Calculated properties

Formula	Method	Remark	High-frequency dielectric constant	ε(0)
Hf0.88Al0.12OxNy glass (N/(N+O) = 0.5)	r2SCAN+rVV10	a learned potential made the glass	5.83	23.8